First-principles data

Nb₂YK₂CsO₈ (P3̄m1) by HSE06 (remark: doubtful: it includes the strain energy of another functional's geometry) -> energy of mixing from K3YNb2O8 and Cs3YNb2O8 in the P-3m1 structure -13.30 meV/atom